Formula, Space group, Case, Theory, Remark, Result
PtPdSi, Pm, "Cu substituting for Pt (site 1 of 3), 1 in 12", HSEsol, -, N(E) within ~0.4 eV of EF 0.141 states/eV per atom
Hg2Zn3Te5, R3m, -, HSE06 hybrid DFT, -, volume per atom 31 Å3/atom
V2CuGa(010) surface, P2_1/m, 4.7 Å thick, r2SCAN meta-GGA, -, average nearest-neighbor distance 2.463 Å; film thickness t from the outermost nuclear positions 3.303 Å; minimum distance between any two atoms 2.409 Å
Sr8AuP5, I-4, "neutral Vac_Sr center (site 2 of 2), relative to the pure elements, supercell of 28 atoms", r2SCAN+D3(BJ), -, formation energy E_f 3.9 eV
MnFe7(010) surface, Cmmm, 9.8 Å thick, DFT (PBEsol), doubtful, average nearest-neighbor distance 2.392 Å; film thickness t from the outermost nuclear positions 7.902 Å; minimum distance between any two atoms 2.267 Å
TiRh5Zn2(100) surface, I4/mmm, 5.9 Å thick, r2SCAN meta-GGA, -, N(E) within ~0.2 eV of EF 1.017 states/eV per atom
Hf4BiAsP2(11-20) surface, P-6m2, 5.6 Å thick, HSE06 hybrid DFT, -, N(E) within ~0.2 eV of EF 0.216 states/eV per atom
Pd4Ni5, I4/mmm, -, DFT (PBEsol), -, N(E) within ~0.2 eV of EF 1.591 states/eV per atom; spin polarization near the Fermi level -76.97 %; polycrystalline shear modulus in the Voigt-Reuss-Hill approximation 84.91 GPa; Hill-averaged Young's modulus 224.8 GPa; elastic stiffness constant C11 348.9 GPa; elastic stiffness constant C12 112.7 GPa
Zr2PtGa2, P4/mbm, "neutral Vac_Pt center, cell size N_atoms = 30", r2SCAN meta-GGA, -, average outward displacement of the defect's nearest neighbors -0.097 Å; max. displacement of host atoms 0.186 Å
BeHgS2, R3m, "(11-20) surface, 9.3 Å film", LDA+SOC, doubtful: it includes the strain energy of another functional's geometry, γ_surf 0.3 J m-2
Ba3MoWO9, R3c, -, r2SCAN meta-GGA, -, electron band mass 3.72 m₀
WCoGe, P-62m, -, r2SCAN meta-GGA, -, lattice constant a 6.023 Å; unit-cell parameter c 3.823 Å; density 13.09 g cm⁻³; average nearest-neighbor distance 2.422 Å; minimum distance between any two atoms 2.330 Å